r2SCAN+rVV10 predicts that Al(100) + 18.9 Cl/nm² (adsorbed on the bare surface) (1.27 nm² supercell) (remark: a rebuilt layer, which a real surface needn't reach; from a provisional projection) has a Cl-Al ICOHP (avg.), added Cl attached to 1 Al of -6.89 eV and an average covalent bond order ICOBI between Cl and Al for newly added Cl bonded to 1 Al of 0.86.

r2SCAN predicts that a freestanding 3.05 nm thick membrane with (001) surface orientation, made of TiAl intermetallic (space group P4/mmm) (indices of the four-atom cell, 15 atomic layers, both faces Al-terminated, 300 K, current along [1-10], by projection on atomic spheres) has a surface-state fraction GSS/G of the ballistic conductance (states over 75% localised within 5 Å of the surface) of 5 %.

r2SCAN-D4//ωB97X-D3(BJ) predicts that the gas-phase ion-pair formation e⁻ + Hf(NMe2)3(OH) → Hf(NMe2)3⁺ + OH⁻ + e⁻ (remark: not checked against measurements) has a thermodynamic threshold energy at 0 K of 9.26 eV.

harmonic transition-state theory on r2SCAN+rVV10//rev-vdW-DF2 gives dissociation of adsorbed C2H2 into 2 adsorbed CH on Ir(111) at a Si precoverage of 16.5 nm⁻² (supercell area of 1.03 nm²) (remark: the same calculation in rev-vdW-DF2 missed its lab check on clean surfaces' barriers; the layer has a lower arrangement that the search missed; the surface itself rearranges; the layer is metastable) a log10 of the reaction probability per gas-surface collision at 300 °C of 0.0.

PBE0-D3(BJ) predicts that gaseous Al(dmap)I2 (dmap: 1-dimethylamino-2-propoxide) has a dipole moment μ of 6.68 D, an E_HOMO of -6.99 eV, a calculated ΔE_HOMO-LUMO of 6.44 eV, a zero-point vibrational energy of 463.8 kJ/mol and a S°(298 K) of 490 J/(mol K).

HSE06 predicts that the nitrogen–vacancy complex (NO–VGa) in β-Ga2O3 (space group C2/m) (energetically preferred configuration in each charge state) (remark: not checked against measurements) has a hydrostatic strain-induced shift in formation energy for charge state q = +4 at ΔV/V = -1.5%, with EF at the valence band maximum of 80 meV, a hydrostatic strain-induced shift in formation energy for charge state q = +4 at ΔV/V = +1.5%, with EF at the valence band maximum of -101 meV, a change in defect formation energy at -2% biaxial strain in the (001) plane for charge state +4, with the Fermi level at the VBM of -20 meV, a change in defect formation energy at +2% biaxial strain in the (001) plane for charge state +4, with the Fermi level at the VBM of 194 meV, a change in defect formation energy at -1% strain under uniaxial stress along [100], charge state +4, Fermi level at the VBM of 26 meV and a change in defect formation energy at +1% strain under uniaxial stress along [100], charge state +4, Fermi level at the VBM of -37 meV.

optB88-vdW//r2SCAN+rVV10 predicts that the reaction Hf(OiPr)4 → Hf(OiPr)3* + OiPr* (Hf(OiPr)4 = tetraisopropoxohafnium) on clean tungsten (110) surface (surface cell area 1.48 nm²) (remark: r2SCAN+rVV10 missed its lab check on barriers; a lower path may exist) has an activation barrier from the adsorbed state of 0.52 eV and a transition-state energy relative to the separated reactants of -3.05 eV.

HSE06-D3(BJ) on r2SCAN+rVV10 geometries predicts that bilayer HfSe2 in antiparallel alignment as it slides from the AbC AcB to the AbC BaC configuration (atomic planes listed from the bottom, A/B/C for anions and a/b/c for cations) (remark: not checked against measurements) has a change in the electrostatic potential step (top vacuum minus bottom vacuum) of -102.8 mV and a switchable 2D polarisation (half the magnitude of the change in vertical dipole per unit area) of 0.455 pC/m.

transition-state theory on RPBE//r2SCAN+rVV10 predicts that the reaction H* + H* → H2(g) (recombinative desorption) at the two atoms of one dimer (Si-H and Si-H) on H-covered Si(001)-2×1, with one C atom in the nearest like top site that isn't bonded to the site (2.36 nm² cell) (remark: r2SCAN+rVV10 missed its lab check on barriers) has a log k (base 10, s⁻¹), 400 °C of -4.9, a log k (base 10, s⁻¹), 600 °C of -0.7, a log k (base 10, s⁻¹), 800 °C of 2.0 and a log k (base 10, s⁻¹), 1000 °C of 3.8.

binary-encounter-Bethe (BEB) theory on Hartree-Fock orbitals with an ωB97M-V threshold predicts that gaseous Sn(SiMe3)Cl3 (name: trichloro(trimethylsilyl)tin) (remark: not checked against measurements) has a total electron-impact ionization cross section at 70 eV of 23.7 Å², a total electron-impact ionization cross section at 100 eV of 22.7 Å², a total electron-impact ionization cross section at 200 eV of 17.5 Å², a total electron-impact ionization cross section at 500 eV of 10.0 Å² and a total electron-impact ionization cross section at 1000 eV of 6.00 Å².

r2SCAN+rVV10 predicts that the reaction Si-C + HF → Si-F + H-C of one molecule with one Si-C bond in CH2-bridged OSG (SiCOH) with CH2 at 25% of the bridging sites (modeled as Si32C16O48H32) (cleavage product of one typical scissile bond (1.86 Å), from attack at Si bearing 2 O and 2 C, leaving-group C attached to 2 H and 2 Si at 108°, 110° and 118° to the original bond) (remark: the glass is a bond-switching model) has a distance of the departing carbon atom from the attacked silicon atom of 3.67 Å, a distance of the molecule's fluorine atom from the attacked silicon atom of 1.60 Å, a separation of the migrating hydrogen from the molecule-derived fluorine of 2.26 Å and a distance of the transferred hydrogen atom from the leaving carbon atom of 1.09 Å.

PBEsol predicts that randomly distributed P_Si substitutional defects in TiSi2 (titanium silicide) (space group Fddd) (concentration 18% on the silicon sublattice, 11.9 per 100 sites overall) has a crystal density of 4.27 g/cm3 and a relative volume difference from the pristine crystal with the same number of sites (uncertain by 0.5 percentage points or more) of -1.1 %.

scalar-relativistic r2SCAN predicts that an isolated Be⁰–Sc⁰ atom pair (lowest-energy state found, with respect to the isolated atoms) (remark: not checked against measurements) has a pair potential V(r) at r = 1.3 Å of 6.911 eV, a pair potential V(r) at r = 1.4 Å of 4.973 eV, a pair potential V(r) at r = 1.5 Å of 3.596 eV, a pair potential V(r) at r = 1.6 Å of 2.549 eV, a pair potential V(r) at r = 1.8 Å of 1.001 eV and a pair potential V(r) at r = 2 Å of -0.158 eV.

ωB97M-V/SMD//B3LYP-D4 with no outer waters predicts that the triply charged cation [Ru(NH2OH)(H2O)5]³⁺ in water (octahedral, doublet, ligand bound by 1 amine N, protonated at O on N; ligand, in any protonation state: hydroxylamine) has an E_HOMO of -10.855 eV, a LUMO energy (may be a diffuse state) of -1.808 eV, a solvation free energy (continuum model) of -1930.7 kJ/mol and a dipole moment relative to the centre of mass of 2.97 D.

HSE06 on r2SCAN geometries gives an In atom (neighbours O at 2.00, 2.06, 2.09 and 2.13 Å; nearest metal Zn at 3.06 Å; 2.46 Å from the defect) at an O vacancy (charge +1; the missing O was bonded to 3 In and 1 Zn; nearest metals Zn at 1.8 Å, In at 2.3 Å, In at 2.5 Å, In at 2.8 Å and In at 2.9 Å) in In-Ga-Zn oxide (amorphous, 5:1:6 metal atomic ratio) (remark: not checked against measurements; a learned potential made the glass; it may ionize in a larger cell; this method's Ga and In couplings were 30 to 70% too small in two measured radicals; the isotropic part lacks core polarization; this form is never the stable one in HSE06) a ¹¹⁵In Fermi contact hyperfine coupling of 110 MHz, a ¹¹⁵In hyperfine coupling tensor principal component (smallest in magnitude) of 103 MHz, a ¹¹⁵In HFCC (intermediate-magnitude principal component) of 104 MHz and a principal ¹¹⁵In hyperfine coupling constant of greatest magnitude of 122 MHz.

LDA predicts that wurtzite GaN with Y on 4.17% of the cation sites (stress-free, one quasi-random Ga46Y2N48 cell) (remark: the same calculation in r2SCAN+rVV10 missed its lab check) has an ε∞ (E ⊥ c) of 5.78 and a high-frequency dielectric constant parallel to the c axis of 5.94.

optB88-vdW//rev-vdW-DF2 predicts that the elementary step *CH3CHCH → *CH3CCH + *H on tetragonal-phase MoSi2(110) with mixed Mo/Si termination (remark: not checked against measurements) has a reaction energy E_rxn, non-interacting separate adsorbates of -0.38 eV.

r2SCAN+rVV10 predicts that the reaction Si-O + H2 → Si-H + H-O of one molecule with one Si-O bond in FSG dielectric (SiOF) with [F] = 7 at.% (Si36F8O68) (for one 1.62 Å bond between the attacked Si (bound to 1 F, 3 O) and the leaving O (bound to 2 Si, bond angle 122°), selected for a low-energy transition state) (remark: the glass is a bond-switching model) has a zero-point correction ΔE_ZPE for the intact molecule adjacent to the bond before reaction (vs. isolated molecule and pristine glass) of 0.05 eV, a zero-point energy correction to the transition-state energy relative to the free gas and the empty glass of 0.12 eV and a zero-point contribution to the energy of reaction (referenced to the isolated molecule and pristine glass) of 0.24 eV.

optB88-vdW on rev-vdW-DF2 geometries gives an ordered monolayer of the amine C6H7N (R-NH2 → RNH2*, R = phenyl) on HfO2(001) (monoclinic, clean surface) (2.53 molecules/nm², 2 per cell) (remark: this kind of calculation missed its lab check; such changes were mostly too negative; includes a rearrangement of the surface) a work function change upon coating (vacuum level shift, no band bending) of -1.51 eV.

r2SCAN+rVV10 predicts that dicarbonyl(cyclopentadienyl)(ethyl)ruthenium adsorbed on O-terminated TiN(111) with 1 ML O on the sites of the next N layer and H on 1/3 of the O atoms (surface cell area 0.93 nm²) has a dipole moment change per cell upon adsorption (positive end outward = positive) of 0.25 e Å, an adsorption-induced work function change of -0.49 eV, a ΔE_ZPE of adsorption of 0.04 eV and a harmonic adsorption entropy at 250 °C and 1 bar of -197 J/(mol K).

HSE06 gives N on O's site next to interstitial Cu in alpha-quartz SiO2 (space group P3221) (charge +2, spin 1, about C1 symmetry, nucleus: O with 2 Si at 1.64 to 1.66 Å, 2.52 Å from the atom with the most spin) a ¹⁷O HFC principal value Aii (lowest in magnitude) of -8.86 MHz, a ¹⁷O principal hyperfine coupling constant (middle by magnitude) of -10.7 MHz, an oxygen-17 hyperfine interaction tensor eigenvalue farthest from zero of -21.8 MHz and an A_iso^core(¹⁷O) of 3.61 MHz.

r2SCAN ΔSCF on r2SCAN+rVV10 geometries gives a Si atom (in H2ISi; bonded to 2 H and I, and to O of the surface) of the adsorbed product of the step O-H* + SiH2I2 → O-SiH2I* + HI on hydroxylated α-Al2O3(0001), with 15.3 bridging OH per nm² (coverage 0.73 per nm²) (remark: its lab check passed, but had no case like this; the product may have lower forms) a binding energy Eb of the silicon 2p3/2 level with respect to the vacuum level of the surface without adsorbates (calibrated to one measured line) of 105.88 eV.

HSE06 ΔSCF on r2SCAN geometries gives the aluminum–fluorine complex (AlZr–FO) in monoclinic ZrO2 (charge 0, on the O site with 3 Zr at 2.05 to 2.16 Å, atom: Zr with 6 O at 2.04 to 2.25 Å and 1 F at 2.20 Å, 2.2 Å from the defect) (remark: such values missed their lab check, which had only other elements) a Zr 3d XPS chemical shift relative to the defect-free host of 0.31 eV.

HSE06 on r2SCAN geometries predicts that an O atom (bonded to 1 In and 2 Ga; 3.62 Å from the defect) at an O vacancy holding one H (charge -1; as H on metal; the missing O was bonded to 2 In and 1 Zn; nearest metals In at 2.0 Å, In at 2.1 Å, Zn at 2.7 Å, Zn at 3.5 Å and In at 3.6 Å) in low-density amorphous InGaZnO4 (5.53 g/cm³) (remark: such values missed their lab check; a learned potential made the glass; it may ionize in a larger cell; metals trap two of the electrons, and in HSE06 such forms are almost never as stable as charge +1) has a ¹⁷O quadrupole coupling constant (C_Q) of 5.83 MHz.

r2SCAN with semicore states predicts that an O atom (bonded to 2 In and 1 Ga at 1.83 to 2.22 Å) in In-Ga-Zn oxide (amorphous, 2:2:1 metal atomic ratio) (defect-free, melt-quenched sample 3) (remark: such values missed their lab check; a learned potential made the glass) has a ¹⁷O quadrupole coupling constant (C_Q) of 3.87 MHz.

ωB97X-D3(BJ) predicts that gaseous BaI⁺ (singlet, cation of: barium monoiodide) (remark: the ion may have a lower form) has a Hirshfeld charge on Ba of 1.25 e and a Hirshfeld charge on I of -0.25 e.

RPBE gives GaN (gallium nitride) (space group P63mc) (wurtzite, [2-1-10] tension at a fixed hydrostatic pressure of 4 GPa, other stress components relaxed, stress and strain relative to the hydrostatic state) (remark: not checked against measurements) a theoretical tensile strength, taken at the first true-stress peak of 34.3 GPa and a critical engineering strain εc at peak tensile stress of 25 %.

PBEsol at r2SCAN's lattice predicts that hydrogen at an interstitial site (H_i) in cubic Y2O3 (space group Ia-3) (charge +1, C1 symmetry, local vibrational mode: the highest of 3, mainly a stretch of O-H) (remark: rough, as the stretch pulls hard on its neighbours) has a mode frequency (harmonic) of 3006 cm-1.

transition-state theory on r2SCAN+rVV10 gives one H2 molecule in amorphous Si3N4 (at one cell's bottleneck, in a ring of 4 Si and 4 N atoms, centred 1.65 Å from the nearest atom of the undisturbed glass, closest contact H to N 1.89 Å) (remark: not checked against measurements; a learned potential made the glass; for the intact gas, which may also react with the glass; uncertain by an order of magnitude or more; a real film may be far more permeable) a decimal logarithm of the permeability P (mol m⁻¹ s⁻¹ Pa⁻¹) of that simulation cell in the dilute-gas limit at 25 °C of -72.2, a decimal logarithm of the permeability P (mol m⁻¹ s⁻¹ Pa⁻¹) of that simulation cell in the dilute-gas limit at 200 °C of -50.7, a decimal logarithm of the permeability P (mol m⁻¹ s⁻¹ Pa⁻¹) of that simulation cell in the dilute-gas limit at 400 °C of -39.8 and a decimal logarithm of the permeability P (mol m⁻¹ s⁻¹ Pa⁻¹) of that simulation cell in the dilute-gas limit at 900 °C of -28.8.

PBEsol with spin-orbit coupling predicts that an α-In2Se3-structured Ga2Se3 single layer (relaxed from an initially polar configuration at a biaxial strain of -4%, lower cations in fourfold and upper cations in sixfold coordination) (remark: not checked against measurements) has a calculated E_gap of 0.84 eV.

PBE0-D3(BJ)//ωB97X-D3(BJ) predicts that the gas-phase DEA reaction YCl2I + e⁻ → YCl2⁻ + I (remark: not checked against measurements) has a thermodynamic threshold energy at 0 K of 2.48 eV.

r2SCAN+rVV10 predicts that the reaction Hf(MeCp)2Me2 → C14H19Hf* + H* (by C-H scission; Hf(MeCp)2Me2 = dimethylbis(methylcyclopentadienyl)hafnium) on clean platinum (111) surface (surface cell area 1.07 nm²) (remark: its electronic state is in doubt) has a partial charge of the reacting Pt atom at the transition state from Bader analysis of 0.07 e, a partial charge of the reacting C atom at the transition state from Bader analysis of -0.27 e and a partial charge of the reacting H atom at the transition state from Bader analysis of 0.12 e.